ScAu₂Zn₂Ga(101̄0) slab [P3̄m1], film thickness 11.6 Å / r2SCAN / WF 4.55 eV
Hf₃Zr₂Ge₃ [P6₃/mcm], In(Ge), 1 out of 12 / r2SCAN+SOC (remark: doubtful: it includes the strain energy of another functional's geometry) / substitution energy 1.57 eV
Ga₂Al₄N₃P₃ [Cm], neutral V(Al) (site 4 of 4), supercell size: 48 atoms / DD-RSH-CAM / calculated widest band gap in the vicinity of the Fermi level 1.183 eV / calculated E_LUMO − E_HOMO 0.000 eV
SrRhAuGa₂ [Cmme], Pd(Rh), 1 out of 6 / r2SCAN / DOS within ~0.4 eV of EF 0.390 states/eV per atom
CsTlTcFCl₅ [Imm2] / PET-MAD-S 1.6 (machine-learned potential) / highest Gamma-point phonon wavenumber of the calculated cell 525.2 cm^-1
WMoGe2 [P-6m2] / PBEsol / elastic stiffness coefficient c13 196.0 GPa / elastic stiffness coefficient c33 348.1 GPa / elastic stiffness coefficient c44 194.3 GPa / Poisson's ratio νH in the Hill approximation 0.285 / aggregate compressional wave velocity VP 5.493 km s⁻¹ / transverse elastic wave velocity in the polycrystal 3.011 km s⁻¹
YCu₂Sb₂S₂O₄ [I4/mmm] / r2SCAN+D3(BJ) / length of lattice vector a 3.741 Å / c lattice constant 23.38 Å
Mn4Ir2Rh4Pt2Al3Ga [Fmm2] / HSE06 / DOS within ~0.4 eV of EF 0.131 states/eV per atom / spin polarization near the Fermi level 20.19 % / max. atomic spin moment ms 4.163 Bohr magnetons
TaAu₂ [Cmmm] / HSE06 / V/N 17.1 Å³/atom
AlSb [F-43m], Bi substituting for Al, 1 in 27 / HSE06 / length of lattice vector a 6.200 Å / mean dopant-site bond length (CN = 4) 2.972 Å / relative change in volume per atom 1.475 %
Mg₆AgAl [I4/mmm] / HSEsol / calculated VBM–CBM gap 0.00 eV
Sn2GeSSe5 [Cm] / PET-MAD-S 1.6+D3(BJ) (machine-learned potential) / Hill shear modulus 17.00 GPa / VRH-averaged elastic modulus E 44.31 GPa / highest Gamma-point phonon wavenumber of the calculated cell 306.5 cm^-1 / ΔE_mix vs. P31m Sn₃SSe₅ and P31m Ge₃SSe₅ 16.62 meV per atom / Poisson's ratio νH in the Hill approximation 0.304
Sr2Ag3In6 [P-62m], (10-10) surface, 21.9 Å film / AM05 (remark: doubtful) / DOS within ~0.2 eV of EF 0.384 states/eV per atom
Ru3Ge [P63/mmc] / r2SCAN / K0 272 GPa
Zn2ZrTi3O10 [Cm] / PBEsol / directionally averaged hole effective mass (harmonic mean) 2.901 mₑ
In4Ga2AlP7 [R3m], neutral P vacancy (site 3 of 7), 42-atom cell / PBEsol (remark: doubtful: the moment doesn't fit the electron count, so bands are partly filled on this k-mesh) / net spin magnetic moment per cell 0.525 Bohr magnetons / max. atomic spin moment ms 0.048 Bohr magnetons